First-principles data

Calculations on LuSiI (P-3m1) with r²SCAN+rVV10, from the optical spectrum yield a free-carrier plasma energy of 4.08 eV. With r²SCAN, from the optical spectrum, we obtain for Na3Tl5Sb (P63/mcm) a free-carrier plasma energy of 4.20 eV. With PBEsol, from the optical spectrum, we obtain for Os$_{2}$LuSi$_{2}$ (I4/mmm) (wavelength: 633, thickness: 10) a free-carrier plasma energy of 4.92 eV. Calculations on cubic Laves phase Pd$_{2}$Sr (Fd-3m) with r²SCAN, from the optical spectrum yield a free-carrier plasma energy of 2.88 eV. With r²SCAN, from the optical spectrum, we obtain for HgPd$_{6}$Te$_{2}$ (I4mm) a free-carrier plasma energy of 3.11 eV. Calculations on Ba$_{4}$Sb$_{5}$Br$_{2}$ (I4/mmm) with r²SCAN, from the optical spectrum yield a free-carrier plasma energy of 4.61 eV. Calculations on NaLi5Sn2 (R3m) (wavelength: 633, thickness: 10) with PBEsol, from the optical spectrum yield a free-carrier plasma energy of 4.36 eV. Calculations on HfIrSn4 (P4/nbm) (wavelength: 633, thickness: 10) with PBEsol, from the optical spectrum yield a free-carrier plasma energy of 3.56 eV.